Calculated properties

formula	case	method	remark	workfunction [eV]
Ge2TeS2Se	sheet	MS2	doubtful	5.3
W2VS4Se2	sheet	PBE	doubtful	5.3
CoC2N2S2	nanosheet, uniaxial ΔL/L_0 = +3% along the in-plane direction orthogonal to a shortest lattice vector	PBE	-	4.9
WVSe2Te2	nanosheet, +3% uniaxial strain along the shortest lattice vector	r2SCAN+rVV10	doubtful	4.9
TaS2	sheet	PBE	-	5.1
NiFePBr	sheet, +1.6% uniaxial strain in its plane, at right angles to a shortest lattice vector	LDA	doubtful	4.9
WHfS4	sheet	PBE	-	6.0
TiVSnS6	nanosheet, biaxially strained in plane by +1%	PBEsol	-	5.9
SnHgTeSe	nanosheet, uniaxial ΔL/L_0 = -1.5% along the in-plane direction orthogonal to a shortest lattice vector	PBE	doubtful	4.6
CuSn3O4	nanosheet, uniaxial strain of +6% in the sheet plane, transverse to the shortest primitive vector, no Poisson relaxation	PBEsol	doubtful	4.9
hafnium ditelluride (HfTe2)	nanosheet	LDA	-	5.0
SbVSe4	nanosheet, uniaxial ΔL/L_0 = +1.6% along the in-plane direction orthogonal to a shortest lattice vector	PBE	-	5.3
VPBr	nanosheet, biaxially strained in plane by -1%	LDA	doubtful	4.3
vanadium(III) oxybromide (VOBr)	nanosheet, ε_xx = +4%, other strain components zero, x ∥ shortest lattice vector	PBEsol	-	5.0
MnSiS3	nanosheet, in the ZnSiS3 lattice	PBE	doubtful	4.8
titanium tribromide (TiBr3)	nanosheet	PBEsol	-	4.9
TiSnSe4	nanosheet	PBE	-	5.8
Cd2FeO6	sheet	vdW-DF-cx	doubtful: the run may have ended in a false, metastable or unconverged electronic or spin state	7.9
Hf2VSe6	sheet, +0.5% biaxial strain in its plane	WC	-	5.6
Mo2ZrSe6	nanosheet	PBE	doubtful	5.1
TiSnS2Se2	nanosheet, in the HfSnS2Se2 lattice	HSE06	doubtful: this k-mesh is coarse for a metal	6.2
MoReSe3S	nanosheet, ε_xx = +2.4%, other strain components zero, x ∥ shortest lattice vector	PBEsol	-	4.2
NbWS2Se2	nanosheet, biaxially strained in plane by +3%	PBE	doubtful	5.8
In2Te2S	nanosheet	PBE	-	5.2
VTe2	sheet, +1.5% uniaxial strain in its plane, at right angles to a shortest lattice vector	LDA	-	4.9
HfNbSeSTe2	nanosheet, uniaxial strain of +4.8% in the sheet plane, transverse to the shortest primitive vector, no Poisson relaxation	LDA	-	5.1
Ge2P2Te	sheet, +2.4% biaxial strain in its plane	PBEsol	-	5.0
tantalum ditelluride (TaTe2)	nanosheet, biaxially strained in plane by +4.5%	PBE	-	5.0
WReS4	nanosheet	r2SCAN	-	4.3
HfTaSe4	nanosheet	PBEsol	-	4.9
ZrSeTe	sheet	LDA	-	5.2
TiSSe	nanosheet	HSE06	doubtful: this k-mesh is coarse for a metal	5.4